ordered Ga<sub>0.5</sub>Al<sub>0.5</sub>P (R3m, rhombohedral), neutral aluminum antisite on the gallium site (Al<sub>Ga</sub>), supercell size: 28 atoms; DFT (PBE); average displacement of first-nearest-neighbor atoms away from the defect site: -0.005 Å; maximum displacement of a host atom from its unrelaxed position: 0.006 Å
Lu2Pd2Pb (P4/mbm), neutral Lu vacancy, 30-atom cell; r2SCAN meta-GGA; average displacement of first-nearest-neighbor atoms away from the defect site: -0.040 Å; maximum displacement of a host atom from its unrelaxed position: 0.141 Å
BaHfS<sub>3</sub> (barium hafnium sulfide) (I4/mcm, tetragonal), neutral hafnium monovacancy (V<sub>Hf</sub>), supercell size: 30 atoms; r2SCAN meta-GGA; average displacement of first-nearest-neighbor atoms away from the defect site: -0.082 Å; maximum displacement of a host atom from its unrelaxed position: 0.469 Å
Cd<sub>2</sub>ZnS<sub>2</sub>Se (I-4m2, tetragonal), neutral cadmium monovacancy (V<sub>Cd</sub>), supercell size: 30 atoms; r2SCAN meta-GGA; average displacement of first-nearest-neighbor atoms away from the defect site: -0.411 Å; maximum displacement of a host atom from its unrelaxed position: 0.832 Å
ordered Ta<sub>0.5</sub>Nb<sub>0.5</sub>Mn<sub>2</sub> (F-43m, cubic), neutral manganese antisite on the niobium site (Mn<sub>Nb</sub>), supercell size: 24 atoms; DFT (PBEsol); average displacement of first-nearest-neighbor atoms away from the defect site: -0.042 Å; maximum displacement of a host atom from its unrelaxed position: 0.065 Å
wurtzite AlN (P63mc), neutral N vacancy, 36-atom cell; DFT (PBE); average displacement of first-nearest-neighbor atoms away from the defect site: -0.024 Å; maximum displacement of a host atom from its unrelaxed position: 0.031 Å
Pt3TeSSe4 (Cm), neutral S-on-Se antisite (site 4 of 4), 27-atom cell; DFT (PBEsol); average displacement of first-nearest-neighbor atoms away from the defect site: -0.024 Å; maximum displacement of a host atom from its unrelaxed position: 0.036 Å
Co<sub>3</sub>Au (Pm-3m, cubic), neutral gold monovacancy (V<sub>Au</sub>), supercell size: 32 atoms; DFT (PBEsol); average displacement of first-nearest-neighbor atoms away from the defect site: -0.099 Å; maximum displacement of a host atom from its unrelaxed position: 0.099 Å
Hf<sub>3</sub>S<sub>5</sub>Se (P3m1, trigonal), neutral sulfur monovacancy (V<sub>S</sub>) (site 2 of 5), supercell size: 36 atoms; PBE+D3(BJ); average displacement of first-nearest-neighbor atoms away from the defect site: 0.060 Å; maximum displacement of a host atom from its unrelaxed position: 0.062 Å
SnGe2SiO8 (Pmmm), neutral Ge vacancy (site 2 of 2), 36-atom cell; DFT (PBE); average displacement of first-nearest-neighbor atoms away from the defect site: 0.099 Å; maximum displacement of a host atom from its unrelaxed position: 0.117 Å
ordered Ge<sub>0.125</sub>Si<sub>0.875</sub> (P-43m, cubic), neutral silicon monovacancy (V<sub>Si</sub>) (next to 4 Si), supercell size: 32 atoms; DFT (PBE); average displacement of first-nearest-neighbor atoms away from the defect site: -0.291 Å; maximum displacement of a host atom from its unrelaxed position: 0.449 Å
ScAgSn (P31m, trigonal), neutral tin monovacancy (V<sub>Sn</sub>) (next to 6 Ag and 3 Sc), supercell size: 27 atoms; r2SCAN meta-GGA; average displacement of first-nearest-neighbor atoms away from the defect site: -0.315 Å; maximum displacement of a host atom from its unrelaxed position: 0.560 Å
gamma-Na<sub>2</sub>Ti<sub>3</sub>Cl<sub>8</sub>, neutral sodium monovacancy (V<sub>Na</sub>) (site 1 of 2), supercell size: 26 atoms; r2SCAN meta-GGA; average displacement of first-nearest-neighbor atoms away from the defect site: 0.025 Å; maximum displacement of a host atom from its unrelaxed position: 0.050 Å
HfWC (P3m1, trigonal), neutral tungsten monovacancy (V<sub>W</sub>), supercell size: 27 atoms; DFT (PBEsol); average displacement of first-nearest-neighbor atoms away from the defect site: 0.057 Å; maximum displacement of a host atom from its unrelaxed position: 0.071 Å
GaAl<sub>2</sub>N<sub>3</sub> (P3m1, trigonal), neutral aluminum monovacancy (V<sub>Al</sub>) (site 1 of 4), supercell size: 48 atoms; DFT (PBE); average displacement of first-nearest-neighbor atoms away from the defect site: 0.225 Å; maximum displacement of a host atom from its unrelaxed position: 0.227 Å
LiMgPdSn-type MnFeCoSi, neutral cobalt antisite on the silicon site (Co<sub>Si</sub>), supercell size: 32 atoms; DFT-LDA; average displacement of first-nearest-neighbor atoms away from the defect site: 0.037 Å; maximum displacement of a host atom from its unrelaxed position: 0.052 Å